## bare Ru(0001), C atom (in C5H4; bonded to H and 2 C, and to Ru of the surface; C-C 1.47 to 1.48 Å, C-surface Ru 2.10 Å; one of 2 alike) of the adsorbed product of the step C5H5* → C5H4* + H* (earlier: Cp is adsorbed alone), coverage 0.99 per nm²
RPBE ΔSCF on r2SCAN+rVV10 geometries results
remark: not checked against measurements; the product may have lower forms
core-level C 1s binding-energy shift (relative to C bonded to H and 2 C in gaseous CpH, 1.35 and 1.46 Å from its heavy neighbours, after adding the adsorbate-free surface's work function): -1.69 eV

## α-cristobalite SiO2(101) with 4.9 Q³ silanols/nm², C atom (in C10H25HfN2O; bonded to O and 3 C) of the adsorbed product of the step O-Hf(NEtMe)3* + tBuOH → O-Hf(NEtMe)2(OtBu)* + HNEtMe (earlier: Hf(NEtMe)4 binds at O-H and loses NEtMe as HNEtMe), surface coverage 0.61 nm⁻²
PBEsol ΔSCF on r2SCAN+rVV10 geometries results
remark: not checked against measurements; the product may have lower forms
core-level C 1s binding-energy shift (relative to C bonded to O and 3 C in gaseous tBuOH): -0.48 eV

## pristine NiAl(110), C atom (bonded to 3 H and C) of intact adsorbed BuSH, surface coverage 1.08 nm⁻²
RPBE ΔSCF on r2SCAN+rVV10 geometries results
remark: not checked against measurements; the hole is probably overscreened in this small cell
core-level C 1s binding-energy shift (relative to C bonded to 3 H and C in gaseous BuSH, after adding the adsorbate-free surface's work function): -0.92 eV

## bare TiSi2 (001) substrate (C54 phase), C atom (bonded to H, 2 C and Mg, and to Ti of the surface) of intact adsorbed MgCp2, surface coverage 0.64 nm⁻²
PBEsol ΔSCF on r2SCAN+rVV10 geometries results
remark: not checked against measurements; the thin slab distorts; the surface is metastable, as it has a lower form; partly dissociated, with a bond stretched by over 18%
core-level C 1s binding-energy shift (relative to C bonded to H, 2 C and Mg in gaseous MgCp2, after adding the adsorbate-free surface's work function): -1.73 eV

## bare NiSi(010), in the setting Pnma, whose b is the shortest axis, C atom (bonded to O and Co, and to Si of the surface) of intact adsorbed CoCp(CO)2, coverage 0.89 per nm²
PBEsol ΔSCF on r2SCAN+rVV10 geometries results
remark: not checked against measurements; the thin slab distorts; the surface is metastable, as it has a lower form; partly dissociated, with a bond stretched by over 18%; a bond of the surface opens
core-level C 1s binding-energy shift (relative to C bonded to O and Co in gaseous CoCp(CO)2, after adding the adsorbate-free surface's work function): -2.54 eV

## aminated (001) surface of monoclinic HfO2 with 3.8 bridging NH2 and 3.8 bridging OH groups per nm², C atom (in C2H3O2; bonded to 3 H and C) of reacted acetic acid (split into C2H3O2 (on Hf) and H (on N)), surface coverage 0.95 nm⁻²
r2SCAN ΔSCF on r2SCAN+rVV10 geometries results
remark: not checked against measurements; the surface is metastable, as it has a lower form; other products may be lower
core-level C 1s binding-energy shift (relative to C bonded to 3 H and C in gaseous AcOH): -1.89 eV
initial-state part of the C 1s shift (relative to C bonded to 3 H and C in gaseous AcOH): -0.52 eV
final-state (screening) part of the C 1s shift (relative to C bonded to 3 H and C in gaseous AcOH): -1.37 eV

## bare, unpassivated (0001) surface of the α polymorph of Al2O3, C atom (in C9H24HfN3; bonded to 3 H and C; 3.2 Å above the adsorbate-free surface's top heavy atom; one of 2 alike) of the adsorbed product of the step Hf(NEtMe)4 → Hf(NEtMe)3* + NEtMe*, surface coverage 0.73 nm⁻²
PBEsol ΔSCF on r2SCAN+rVV10 geometries results
remark: not checked against measurements; the product may have lower forms
core-level C 1s binding-energy shift (relative to C bonded to 3 H and C in gaseous Hf(NEtMe)4): -0.39 eV

## distorted, bare (100) slab of cubic TaN, C atom (in C3H9Si; bonded to 3 H and Si; C-Si 1.89 Å; one of 2 alike) of reacted SiMe3(NHSiMe3) (split into C3H10NSi (on Ta) and C3H9Si (on Ta)), surface coverage 0.65 nm⁻²
r2SCAN ΔSCF on r2SCAN+rVV10 geometries results
remark: not checked against measurements; the thin slab distorts; the surface is metastable, as it has a lower form; the slab is probably too thin, so it may be 0.4 eV off; other products may be lower
core-level C 1s binding-energy shift (relative to C bonded to 3 H and Si in gaseous SiMe3(NHSiMe3), after adding the adsorbate-free surface's work function): -1.88 eV
initial-state part of the C 1s shift (relative to C bonded to 3 H and Si in gaseous SiMe3(NHSiMe3), after adding the adsorbate-free surface's work function): -0.03 eV
final-state (screening) part of the C 1s shift (relative to C bonded to 3 H and Si in gaseous SiMe3(NHSiMe3), after adding the adsorbate-free surface's work function): -1.85 eV